Q: What does r2SCAN+rVV10 give for CsCl-type CoSi (Pm-3m) (+6.75% shear strain between [001] and [110])?
A: The total magnetic moment per atom is 0.46 μ_B/atom.